Computed values

formula & symmetry & case & theory & peak p-type ZT at 900 K with the lattice thermal conductivity scaled from 300 K \\
\hline
Ag2GeS4Zn & P-42m & temperature: 300 & derived from AMSET without the carriers' screening of phonons (r²SCAN's bands fitted to HSE06's, with spin-orbit coupling), and from the phonons' Boltzmann equation (r²SCAN) & 1.50 \\
AgAuCuTe6Y3 & P3 & temperature: 300 & derived from AMSET without the carriers' screening of phonons (r²SCAN's bands fitted to HSE06's, with spin-orbit coupling), and from the phonons' Boltzmann equation (r²SCAN) & 1.79 \\
Ag4MgCdGe2Te8 & P-4 & temperature: 300 & derived from AMSET without the carriers' screening of phonons (r²SCAN's bands fitted to HSE06's, with spin-orbit coupling), and from the phonons' Boltzmann equation (r²SCAN) & 2.78 \\
AgInTe2 & Pna21 & temperature: 900, bands: hse06, carriers: holes, doping: 19 & derived from AMSET without the carriers' screening of phonons (r²SCAN's bands fitted to HSE06's, with spin-orbit coupling), and from the phonons' Boltzmann equation (r²SCAN+rVV10) & 1.79 \\